{"formula": "VSn3Se8", "sg": "P-3m1, no. 164", "xc": "r2SCAN+D3(BJ)", "net magnetic moment [μB per atom]": 0.12}
{"formula": "Cs2MoOF5", "case": "slab model of the (100) surface, film thickness ~10 Å, {110}-oriented with respect to the parent cubic axes, Br in place of the outermost F", "xc": "PBEsol", "largest spin moment on one atom [μB]": 0.504}
{"formula": "Sr2Pd4P3Sb", "sg": "P-4m2, no. 115", "case": "Cd(Sb) defect, 1/4 substitution", "xc": "WC", "remark": "doubtful: it includes the strain energy of another functional's geometry", "substitution energy [eV]": 0.32}
{"formula": "Ca2Pd3AuSi4", "sg": "P-4m2", "xc": "r²SCAN", "lattice constant a [Å]": 4.235, "lattice constant c [Å]": 9.880}